{"compound": "Sc2Nb4Si3C3", "space_group": "C2/c", "method": "DFT (r2SCAN)", "volume per atom [Å³/atom]": 14.4}
{"compound": "BaSO4", "space_group": "I41/amd", "method": "DFT (r2SCAN)", "convex hull distance ΔE_hull [meV per atom]": 38, "cohesion energy [eV per atom]": 5.14, "density [g cm⁻³]": 4.48, "experiment": "BaSO4 (Pnma): cohesive energy = 2929 kJ/mol (298.15 K, enthalpy of atomisation at 298 K); BaSO4 (barite, Pnma): density = 4.51 g/cm³"}
{"compound": "intermetallic Sc2Mn3Rh", "space_group": "P63/mmc", "method": "DFT (r2SCAN)", "magnetic moment [μ_B/atom]": 0.41}
{"compound": "intermetallic CaSn2Bi", "space_group": "P4/mmm", "method": "r2SCAN+rVV10", "hyperbolic bandwidth [eV]": 0.00, "mean ε2 over 800–2500 nm (interband only, no Drude term)": 56}
{"compound": "YSc2ZrN4", "space_group": "R3m", "method": "DFT (r2SCAN)", "yttrium 4d occupation number per atom": 1.6, "yttrium 4d band centre (filled states only, Fermi level at zero) [eV]": -3.82, "scandium 3d occupation number per atom": 1.4, "scandium 3d band centre (filled states only, Fermi level at zero) [eV]": -3.69, "zirconium 4d occupation number per atom": 2.3, "zirconium 4d band centre (filled states only, Fermi level at zero) [eV]": -4.38}
{"compound": "NaAg2AcCl6 (sodium silver actinium chloride)", "space_group": "R3", "method": "r2SCAN+rVV10", "Bader partial charge averaged over Na sites [e]": 0.89, "Bader partial charge averaged over Ag sites [e]": 0.61, "Bader partial charge averaged over Ac sites [e]": 2.27, "Bader partial charge averaged over Cl sites [e]": -0.73}
{"compound": "alpha-K2TaF7", "method": "DFT (r2SCAN)", "potassium 3p occupation number per atom": 6.0, "occupied K 3p band center relative to the valence band maximum [eV]": -8.95, "tantalum 5d occupation number per atom": 2.0, "occupied Ta 5d band center relative to the valence band maximum [eV]": -3.29, "fluorine 2p occupation number per atom": 5.6, "occupied F 2p band center relative to the valence band maximum [eV]": -1.60}
{"compound": "intermetallic Ba4AuIn3", "space_group": "P4/mmm", "method": "DFT (r2SCAN)", "magnitude of the spin contribution to the indium magnetic moment in the presence of SOC [μ_B]": 0.27}
{"compound": "Mn3Sb2O4Br4", "space_group": "Cmce", "method": "r2SCAN+U+rVV10", "magnitude of the spin contribution to the manganese magnetic moment in the presence of SOC [μ_B]": 4.03}
{"compound": "intermetallic LaIr6Sn4", "space_group": "P-6m2", "method": "DFT (r2SCAN)", "11 component of the elastic stiffness tensor in Voigt notation [GPa]": 271, "12 component of the elastic stiffness tensor in Voigt notation [GPa]": 162, "13 component of the elastic stiffness tensor in Voigt notation [GPa]": 142, "33 component of the elastic stiffness tensor in Voigt notation [GPa]": 264, "44 component of the elastic stiffness tensor in Voigt notation [GPa]": 62.3}
{"compound": "KNi3(PO4)(P2O7)", "space_group": "P21/c", "method": "r2SCAN+U", "max. atomic-sphere spin moment ms [μ_B]": 1.75, "relative energy of the lowest-lying non-altermagnetic spin structure (lowest altermagnet taken as zero) [meV per magnetic atom]": -0.9}
{"compound": "C2H10CeCl3O3", "space_group": "P-1", "method": "r2SCAN+rVV10", "11 component of the elastic stiffness tensor in Voigt notation [GPa]": 37.4, "12 component of the elastic stiffness tensor in Voigt notation [GPa]": 20.1, "13 component of the elastic stiffness tensor in Voigt notation [GPa]": 8.4, "22 component of the elastic stiffness tensor in Voigt notation [GPa]": 46.9, "23 component of the elastic stiffness tensor in Voigt notation [GPa]": 11.8, "33 component of the elastic stiffness tensor in Voigt notation [GPa]": 22.4}